At the r²SCAN level, CrFeCo4 (No. 2) (remark: doubtful: the cells may be in different spin or electronic states, so their differences needn't come from the stated change) shows a density of states within about 0.4 eV of the Fermi energy of 0.782 states/eV per atom.
According to PBEsol, the Ni(Fe) defect in Sc2FePt (No. 225) (substituted fraction x = 1/8) has a unit-cell edge length a of 6.340 angstrom, a mean dopant-site bond length (CN = 8) of 2.765 angstrom and a relative change in mean atomic volume of 0.667 %.
At the HSEsol level, the (11-20) facet of HfZrNb2N4 (No. 156) (6.1 Å thick film) shows a density of states within about 0.2 eV of the Fermi energy of 0.441 states/eV per atom.
According to LDA, the (100) facet of CaTi2Ga4 (No. 139) (3.4 Å thick film) (remark: doubtful: it includes the strain energy of another functional's geometry) has an E_surf of 1.7 J m-2.
At the mBEEF level, the Pt(Ru) defect in Mg3Ru2Ga3 (No. 189) (substituted fraction x = 1/6) shows a density of states within about 0.4 eV of the Fermi energy of 0.443 states/eV per atom.
At the r2SCAN+rVV10 level, YCuPb (No. 186) shows a theoretical energy band gap of 0.0 eV.
According to r²SCAN, the (110) facet of Ag2Cu3Al8 (No. 65) (20.5 Å thick film) has an E_surf of 1.1 J m-2.
At the HSE06+D3 level, NaH3O2 (Pbca) shows a theoretical Eg^dir of 6.277 eV.
According to HISS, the (11-20) facet of In2Ga2P3As (No. 156) (4.0 Å thick film) has a theoretical Eg^dir of 2.901 eV.
According to OFR2, the neutral Vac(Lu) defect in LiLuNiGe (No. 216) (pure-element reservoirs, 32-atom supercell) (remark: doubtful: it includes the strain energy of another functional's geometry) has an energy of formation of 0.3 eV.
According to HSE06, the neutral Na(Ca) defect in NaCaClBr2 (No. 63) (30-site supercell) has a theoretical widest band gap in the vicinity of the Fermi level of 5.053 eV, a net spin magnetisation per cell of 1 μB and a maximum local spin moment of 0.118 μB.
At the BEEF-vdW level, the neutral P(Cu) defect in LiYbCu2P2 (No. 164) (pure-element reservoirs, 24-atom supercell) (remark: doubtful: it includes the strain energy of another functional's geometry) shows an energy of formation of 2.3 eV.